Computed values

formula  space group  method  magnetic moment per atom [μB per atom]
tetragonal potassium thallium silver sulfide KTlAg$_{2}$S$_{2}$  P4/nmm  r2SCAN  0.00
CaCo(TeO3)2  P21/c  r2SCAN+U  0.00
cubic strontium chromium oxide SrCr$_{3}$O$_{4}$  Pm-3n  r2SCAN  0.00
rhombohedral magnesium molybdenum nitride MgMoN$_{2}$  R3m  r2SCAN  0.00